Simulation summary

Formula & Space group & Theory & Result \\
\hline
TaIr & #51 & r2SCAN & ε2^inter(0.5 eV) 98; ε2^inter(0.75 eV) 68; ε2^inter(1 eV) 36; ε2^inter(1.25 eV) 25; ε2^inter(1.5 eV) 19; ε2^inter(2 eV) 21 \\
La3Ag2In4 & #12 & r2SCAN & 5d-projected local density of states at the Fermi level per eV per lanthanum atom 0.99; 4f-projected local density of states at the Fermi level per eV per lanthanum atom 0.063; 4d-projected local density of states at the Fermi level per eV per silver atom 0.054; 5s-projected local density of states at the Fermi level per eV per indium atom 0.020; 5p-projected local density of states at the Fermi level per eV per indium atom 0.24 \\
AgTe & #12 & r2SCAN+rVV10 & resistivity × MFP, worst axis 30.1 ×10⁻¹⁶ Ω m² \\
LiTl2NbS4 & #70 & r2SCAN+rVV10 & ΔE_hull 47 meV per atom; cohesion energy 4.10 eV per atom; mass per unit volume 4.99 g/cm3; formation energy with SOC -0.879 eV per atom \\
KMgMoCl6 & #163 & r2SCAN+U+rVV10 & magnetic moment 0.33 μB per atom \\
Ni12Pt2Ge7 & #174 & r2SCAN & free-carrier plasma frequency 3.97 eV; square root of the mean-square Fermi velocity 4.56 ×10⁵ m/s; resistivity–mean free path product (ρλ) 14.9 ×10⁻¹⁶ Ω m²; lowest plasma frequency ωp 3.68 eV; maximum plasma frequency 4.50 eV; ρ0λ along the best axis 10.2 ×10⁻¹⁶ Ω m² \\
Sr2MgIn3 & Fmmm & r2SCAN & reflectivity for light of wavelength 450 nm 53 %; reflectivity for light of wavelength 550 nm 57 %; reflectivity for light of wavelength 633 nm 63 %; reflectivity for light of wavelength 650 nm 64 % \\
Ba3(BO3)As & #194 & r2SCAN & shear modulus 29.7 GPa; Young's modulus (Y) 74.1 GPa; Poisson's ratio ν 0.25; mass per unit volume 4.91 g/cm3; K 46.4 GPa; elastic anisotropy (universal index) 0.43 \\
Au3GaSn & P21/m & r2SCAN & average Bader charge of Au -0.49 e; average Bader charge of Ga 0.70 e; average Bader charge of Sn 0.77 e \\
NaAlBr4 (sodium tetrabromoaluminate) & #62 & r2SCAN+rVV10 & conduction-band effective mass along b 0.33 m_0; electron effective mass along the a axis 0.38 m_0; electron effective mass along [001] 0.40 m_0 \\
α-CsCl & Pm-3m & r2SCAN+rVV10 & energy separation ΔE to the next valence band 0.00 eV \\
GaAl7N8 & #8 & r2SCAN + spin-orbit coupling & spin splitting of the valence band 0.00 meV; magnitude of the conduction-band spin splitting 0.00 meV \\
Ba8Sn2Bi & #12 & r2SCAN & 5d-projected local density of states at the Fermi level per eV per barium atom 0.32; 5s-projected local density of states at the Fermi level per eV per tin atom 0.007; 5p-projected local density of states at the Fermi level per eV per tin atom 0.074; 6s-projected local density of states at the Fermi level per eV per bismuth atom 0.010; 6p-projected local density of states at the Fermi level per eV per bismuth atom 0.034 \\
Y2BiAs & #194 & r2SCAN+rVV10 & minimum Y–As interatomic distance 2.93 Å; minimum Y–Bi interatomic distance 3.15 Å \\
Sr3Pt2Ga3 & #63 & r2SCAN & energy width ΔE of the hyperbolic window 0.00 eV; mean interband ε″ (800–2500 nm) 37 \\
Cr2MnGeN & #140 & r2SCAN & normalized volume derivative of the magnetic moment, (V/M)(dM/dV) 1.81; K 123 GPa \\